First-principles data

amorphous mixed oxide of indium, gallium and zinc in the atomic proportions 3:1:1, O atom (neighbours Ga at 2.09 Å (which has 5 O), In at 2.18 Å (5 O), In at 2.18 Å (6 O), Zn at 2.29 Å (4 O), In at 2.29 Å (6 O)), defect-free, quenched sample 7 by r2SCAN ΔSCF (remark: not checked against measurements; a learned potential made the glass) → O 1s core-level binding energy shift relative to the O average in the defect-free film -0.06 eV
a-Si₃N₄ with NH₂ and NH surface densities of 4.3 and 4.3 nm⁻², band of the rock of NH2 bonded to Si (mixed with the motion of the slab's own bonds; the higher in wavenumber of 2 such; one mode per cell) at the reacting site before the step N-H* + HfCl4 → N-HfCl3* + HCl, 1.2 nm² cell by PBEsol (remark: such values missed their lab check in r2SCAN+rVV10; one small patch, and a learned potential made the glass) → ν̃_harm 934 cm-1
4H-SiC (P63mc), Cl on C's site next to Mg on Si's site, 4H polytype, charge 0, spin 1/2, on the hexagonal site of C and the quasi-cubic site of Si, about C1 symmetry, nucleus: C with 4 Si at 1.85 to 1.90 Å, 4.36 Å from the atom with the most spin by HSE06 → carbon-13 contact hyperfine coupling 27.4 MHz, axial component b of the carbon-13 hyperfine tensor (A∥ = a + 2b) 1.07 MHz, spin density integrated over the atom's Voronoi cell 0.013 electrons, spin-up minus spin-down s occupation in the atom's PAW sphere 0.004 electrons, p contribution to the site's PAW-sphere spin magnetisation 0.005 electrons
non-crystalline In-Ga oxide of metal composition In:Ga = 1:2, O atom (neighbours Ga at 1.94 Å (which has 5 O), Ga at 2.03 Å (6 O), In at 2.16 Å (5 O), In at 2.36 Å (6 O)), defect-free, quenched sample 7, 1 eV broadening, energy scale calibrated to ZnO's measured peak by r2SCAN with half a core hole (remark: not checked against measurements; a learned potential made the glass) → O K-edge XAS peak cross-section (1st of 4 peaks) 1.09 Mb, oxygen K-edge photoabsorption cross section at peak 2 of 4 0.93 Mb, O K-edge XANES peak cross-section (peak 3 of 4) 0.79 Mb, O K-edge XAS peak cross-section (peak 4 of 4) 0.34 Mb
cubic MgO (Fm3̄m), N-Na pair (N_O–Na_Mg), charge +1, spin 1/2, about Cs symmetry, nucleus: Mg with 5 O at 1.93 to 2.15 Å and 1 N at 1.97 Å, 1.97 Å from the atom with the most spin by PBEsol on HSE06 geometries (remark: this charge is never the stable one; the isotropic part lacks core polarization) → isotropic part of the ²⁵Mg hyperfine tensor 2.29 MHz, anisotropic ²⁵Mg hyperfine coupling constant b (A∥ = a + 2b) -0.27 MHz
InGaZnO4 (P2/m), Al on Zn's site next to a vacancy of Zn, with its cations ordered, net spin 1 μB at charge +2 and 0 μB at charge +1 by r2SCAN + one-dimensional multiphonon theory with HSE06 coupling (remark: one charge is never the lowest (negative U); from an extrapolated curve; such values missed their lab check badly, and real capture can be far faster) → hole capture cross-section σ_p at 300 K via direct multiphonon emission, defect charge q = +1 before capture 1.8e-22 cm²
non-crystalline In-Ga oxide of metal composition In:Ga = 1:1, In atom (with a share of the trapped electrons; neighbours O at 2.08, 2.10, 2.12 and 2.19 Å; nearest metal In at 3.00 Å; 1.97 Å from the defect) at an O vacancy (charge 0; the missing O was bonded to 3 In and 1 Ga; nearest metals In at 1.6 Å, In at 2.0 Å, Ga at 2.4 Å, In at 2.4 Å and In at 3.7 Å) by HSE06 on r2SCAN geometries (remark: such values missed their lab check, which had only other elements; a learned potential made the glass) → C_Q(¹¹⁵In) 203 MHz, quadrupolar asymmetry parameter η_Q 0.89
MgZn3Se4 (P-43m), Na on Mg's site, an ordered alloy by DD-RSH-CAM (remark: not converged with the cell's size; a lower state may be missing; a charge may not be stable; this method missed its lab check on levels) → emission FWHM at 300 K for electron capture in charge state 0 0.38 eV
amorphous In-Ga-Zn oxide (In:Ga:Zn = 2:1:3), O atom (bonded to 1 In, 1 Ga and 2 Zn; 3.03 Å from the defect) at an O vacancy with one H 2.2 Å away (charge -1; as H on metal; the missing O was bonded to 1 Ga and 2 Zn; the metals nearest to the vacant site are In at 1.6 Å, In at 1.8 Å, Ga at 2.5 Å, Zn at 2.6 Å and Zn at 3.2 Å) by r²SCAN (remark: not checked against measurements; a learned potential made the glass; the structure isn't a minimum in HSE06; metals trap two of the electrons, and in HSE06 such forms are almost never as stable as charge +1; includes a lasting rearrangement of the glass; without the cell's charged background, about 0.2 eV higher per unit of positive charge; with the core hole its sign may differ) → ΔE_B(O 1s, initial state) with respect to the pristine-film O average 0.11 eV, initial-state chemical shift of the O 1s XPS binding energy from the same atom's defect-free value -0.28 eV
low quartz (SiO₂), Ir incorporated on the Si sublattice, charge -2, spin 1/2, about C1 symmetry, nucleus: O with 2 Si at 1.59 to 1.64 Å, 4.35 Å from the atom with the most spin by PBEsol on HSE06 geometries → a_iso(¹⁷O) -3.46 MHz, axial component of the ¹⁷O hyperfine tensor, (A∥ − A_iso)/2 -0.69 MHz, ¹⁷O quadrupolar coupling constant C_Q -4.81 MHz, spin density integrated over the atom's Voronoi cell 0.004 electrons
reaction Ru(Cp)* → Ru(cyclo[CCHCHCHCH])* + H* on Al/Ru-terminated RuAl(110) by rev-vdW-DF2 (remark: this method missed its lab check) → E_a from the adsorbed reactant 1.02 eV
GaSb (F-43m), C on Sb's site at the Sb core of the 90° Shockley partial, Burgers vector 1/6⟨112⟩, line along ⟨110⟩, glide plane (111), core structure: glide set, with the double-period reconstruction, one defect per 17.3 Å of line by r²SCAN → d_NN(C) at the dislocation core, q = -1 2.02 Å, q_Löwdin(C) at the dislocation core, defect charge q = -1 -0.74 e, separation between the most favourable binding site and the centre of the dislocation core in charge state -1 4.9 Å, excess Voronoi volume of its most stable site in the clean dislocation core, for charge state -1 -5.3 %
cubic diamond (C), B-Mg pair (B_C–Mg_C), charge +1, spin 1, about C3v symmetry, nucleus: C with 4 C at 1.53 to 1.54 Å, 2.35 Å from the atom with the most spin, mean of 6 alike by r2SCAN on HSE06 geometries → spin density integrated over the atom's Voronoi cell 0.037 electrons
clean Ge(001)-2x1, reaction AsH3(g) → AsH2* + H* (dissociative adsorption; AsH2 goes to the B atom and H to the Ge atom) at the two atoms of one dimer (bare Ge and bare B), 2.56 nm² cell by RPBE//r2SCAN+rVV10 (remark: not checked against measurements) → energy of adsorption before reaction, with negative values for bound states -0.29 eV, energy of the product relative to the separated reactants -0.89 eV, energy of the product at the best site found, relative to the separated reactants -1.35 eV
TaC (Fm-3m), free-standing 1.01 nm diameter [100] nanowire, 32 atoms per repeat, as Ta16C16, 300 K, current along the wire by RPBE on rescaled r2SCAN geometries (remark: not checked against measurements) → ballistic electrical conductance for a chemical potential shift of -0.2 eV 8.77 G₀, ballistic electrical conductance for a chemical potential shift of -0.1 eV 9.47 G₀, ballistic electrical conductance for a chemical potential shift of +0.1 eV 9.98 G₀, ballistic electrical conductance for a chemical potential shift of +0.2 eV 9.59 G₀
Si-I, S-S pair (S_Si–S_Si), net spin 0 μB at charge +2 and 1 μB at charge +1 by r²SCAN (remark: depends on the cell's size; such values missed their lab check) → energy released on relaxing charge state +2 from the equilibrium geometry of charge state +1 to its own 0.02 eV, HR factor, q = +2, starting at the q = +1 geometry 0.80, effective phonon frequency ħΩ for charge state +2 in the +2/+1 configuration coordinate diagram 25 meV, energy released on relaxing charge state +1 from the equilibrium geometry of charge state +2 to its own 0.02 eV, HR factor, q = +1, starting at the q = +2 geometry 0.78, effective phonon frequency ħΩ for charge state +1 in the +2/+1 configuration coordinate diagram 24 meV